Simulation summary

rhombohedral InGaNSb (R3m) by PBE -> atomic volume 22.5 Å3/atom
orthorhombic CuH2AsO4 (Pna2_1) by PBE (remark: doubtful: the gap is so narrow that the bands may be inverted) -> electron effective mass 0.53 m₀
rhombohedral Sc2AlN3 (R3) by r2SCAN -> electron effective mass 0.74 m₀
PtNi3GeSi (P3m1) by PBEsol -> density of states within about 0.2 eV of the Fermi energy 0.552 states/eV per atom, Drude plasma energy ħω_p averaged over directions 5.101 eV, Drude plasma frequency for light polarized in the basal plane 5.527 eV, Drude ħω_p (c-axis component) 4.120 eV, ρ_0λ averaged over transport directions 9.373 10⁻¹⁶ Ω m², ρλ figure of merit for basal-plane transport 8.160 10⁻¹⁶ Ω m²